Calculated properties

Task: estimate the r2SCAN+rVV10 result for rhombohedral NiPSe₃ (R3, rhombohedral) ((0001) plane strained biaxially by -1.5%).
Answer: harmonic average of the effective mass of holes over crystal directions 1.093 m_0, maximum local spin moment 1.273 μ_B, energy relative to the unstrained structure 5.170 meV atom⁻¹ and mean in-plane stress σ∥ (positive = tensile) -2.557 GPa

Task: estimate the revPBE+D3(BJ) result for monoclinic PbCu₂O₂ (C2/c, monoclinic) ((001) plane strained biaxially by -0.75%) (remark: doubtful).
Answer: harmonic average of the effective mass of holes over crystal directions 1.759 m_0

Task: estimate the GGA-PBE result for tetragonal InSc₂YN₄ (I4̄m2, tetragonal) ((001) biaxial strain, ε∥ = +2%, ε⊥ = 0) (remark: doubtful).
Answer: harmonic average of the effective mass of holes over crystal directions 0.323 m_0

Q: What does GGA-PBE give for MgZnSn4O10 (Amm2) (remark: doubtful)?
A: The harmonic average of the effective mass of holes over crystal directions is 1.629 m_0.

Task: estimate the PBEsol+U result for tetragonal TiHfSr₂O₆ (P4/mcc, tetragonal) (remark: doubtful).
Answer: harmonic average of the effective mass of holes over crystal directions 2.101 m_0

Task: estimate the GGA-PBE result for cubic BiCoZr (F4̄3m, cubic).
Answer: harmonic average of the effective mass of holes over crystal directions 1.213 m_0

Task: estimate the TASK result for half-Heusler NiTiSi.
Answer: harmonic average of the effective mass of holes over crystal directions 0.921 m_0

Q: What does PBE+D3(BJ) give for monoclinic ordered AlSe₀.₈₇₅S₀.₁₂₅ (Cm, monoclinic) (same cell size and shape as Ga₈Se₇S)?
A: The harmonic average of the effective mass of holes over crystal directions is 0.387 m_0.

Task: estimate the PBEsol+D3 result for orthorhombic CdSSe₄ (Pmn2₁, orthorhombic).
Answer: harmonic average of the effective mass of holes over crystal directions 0.536 m_0

Q: What does r²SCAN give for tetragonal PdK₂Cl₄ (P4/mmm, tetragonal) ((100) biaxial strain, ε∥ = +3.6%, ε⊥ = 0) (remark: doubtful)?
A: The harmonic average of the effective mass of holes over crystal directions is 3.102 m_0.

Task: estimate the TASK result for hexagonal ordered W₀.₅Mo₀.₅Se₂ (P6̄m2, hexagonal).
Answer: harmonic average of the effective mass of holes over crystal directions 0.807 m_0

Q: What does LDA give for Sr2PbSnO6 (I4/m) (remark: doubtful)?
A: The harmonic average of the effective mass of holes over crystal directions is 1.753 m_0.